With HSE06, we obtain for the lanthanum–vacancy pair moving on the hafnium sublattice in polar orthorhombic hafnium(IV) oxide (q = -5) (remark: The r2SCAN search in 96 sites also met a path whose top is at only about 2.7 eV) an energy barrier for migration within the (0 1 0) plane of 3.18 eV and a max. ETS over solute jumps of 3.00 eV.
With CCSD(T) embedded in RPA+, we obtain for nitrogen diffusing interstitially in zinc-blende boron monoarsenide (q = +1) (remark: The program warned of gap_may_close; The region's orbitals weren't clearly set apart from the rest in both structures, so the two regions may not be alike; this method missed its lab check) a migration energy Em for 3D transport of 1.59 eV.